Simulation summary

Si at the Σ = 9 (221)[11̄0] symmetric tilt grain boundary in fcc Ir, interstitial, 2.25 solute atoms per nm² by r2SCAN meta-GGA => min. Si-Ir interatomic distance, d_min 2.26 Å, Si solute Bader net charge 1.86 e, expansion normal to the boundary relative to the clean boundary 0.23 Å